Calculated properties

r²SCAN predicts that Ga9Zr2Y (space group P4/mmm) has a volume-normalised absorption cross-section of a small spherical particle in water over 400–700 nm of 12 μm²/μm³ and a volume-normalised absorption cross-section of a small spherical particle in water over 700–1350 nm of 4.4 μm²/μm³.
r2SCAN+rVV10 predicts that SnPbAt4 (space group P2/m) has a V/N of 43.6 Å³ per atom.
r²SCAN predicts that Pd13Fe (space group C2/m) has an EFG tensor eigenvalue V_zz for Fe of 2.26 ×10²¹ V/m² and a (V_xx − V_yy)/V_zz at the Fe site of 0.76.
r²SCAN predicts that SnNi14Ti (space group P4/mmm) has a nearest-neighbour Ni–Ni distance of 2.43 angstrom, a minimum Ni–Sn interatomic distance of 2.52 angstrom and a minimum Ti–Ni interatomic distance of 2.52 angstrom.